{"compound": "an N vacancy near the interface of Si3N4 on the polar faces of GaN", "system": "3.9 Å into the GaN from interface 1, the Ga face, (0001), of GaN against Si3N4, total charge +2, reaction: H in the N vacancy → the vacancy + H on a nearby anion", "method": "r2SCAN + harmonic transition-state theory", "remark": "one path at one site in one model; a higher saddle may be missing; the products have a lower arrangement; only H's modes are counted; no tunnelling; not checked against measurements", "KIE (k_H/k_D) of the reverse reaction at 125 °C": 4.9, "KIE (k_H/k_D) of the reverse reaction at 400 °C": 2.7}
{"compound": "gaseous RhO⁻", "system": "triplet, anion of: rhodium monoxide", "method": "r2SCAN-D4//ωB97X-D3(BJ)", "change in electronic energy from triplet to quintet [eV]": 0.60}
{"compound": "amorphous InGaZnO4 quenched at 270 K/ps", "system": "Zn atom (bonded to 4 O; 2.47 Å from the defect) at an O vacancy holding two H (charge +2; as one H on metal and a hydroxyl; the missing O was bonded to 1 In, 1 Ga and 2 Zn; nearest metals Ga at 1.8 Å, Zn at 2.1 Å, In at 2.3 Å, Zn at 2.5 Å and Zn at 3.3 Å)", "method": "r²SCAN", "remark": "such values missed their lab check; a learned potential made the glass", "⁶⁷Zn NQCC (C_Q) [MHz]": -19.5, "η_Q": 0.45}
{"compound": "In2O3 (amorphous)", "system": "O atom (neighbours In at 2.06 Å (which has 4 O), In at 2.21 Å (4 O), In at 2.24 Å (5 O); 2.84 Å from the defect) at an O vacancy (charge 0; the missing O was bonded to 3 In; nearest metals In at 1.7 Å, In at 2.0 Å, In at 2.6 Å, In at 3.8 Å and In at 3.8 Å)", "method": "r²SCAN", "remark": "such values missed their lab check; a learned potential made the glass; it may ionize in a larger cell", "nuclear quadrupole coupling constant C_Q of ¹⁷O [MHz]": 5.26, "η_Q": 0.29}
{"compound": "HfO2:Mn (Pca2₁, 3.12% cation-site substitution, 1.56% of O sites vacant for charge balance)", "system": "stress-free, one quasi-random Hf31MnO63 cell, uniform polarization reversal with the polar and spacer layers swapping roles", "method": "r²SCAN", "remark": "not checked against measurements; another path to the same state is lower", "energy barrier to polarisation reversal, ΔE_b [meV per formula unit]": 74.2}
{"compound": "gas-phase dissociative electron attachment e⁻ + Ir(iPr-amd)(CO)2 → Ir(CO)2 + iPr-amd⁻", "system": "iPr-amd: N,N'-diisopropylacetamidinato", "method": "B2GP-PLYP-D3(BJ)//ωB97X-D3(BJ)", "remark": "not checked against measurements", "thermochemical threshold at 0 K [eV]": 2.90}
{"compound": "gaseous TiClI", "system": "name: chloroiodotitanium", "method": "B2GP-PLYP-D3(BJ)//ωB97X-D3(BJ)", "remark": "the singlet is spin-contaminated, so the true gap is probably about twice this", "E(singlet) − E(triplet) [eV]": 0.45}
{"compound": "gaseous AlH2(OiPr)", "system": "name: dihydrido(isopropoxo)aluminium", "method": "binary-encounter-Bethe (BEB) theory on Hartree-Fock orbitals with an ωB97M-V threshold", "remark": "not checked against measurements", "maximum of the total ionization cross section σ_ion(E) for electron collisions [Å²]": 12.9, "electron kinetic energy at the ionisation cross-section peak (E_peak) [eV]": 74}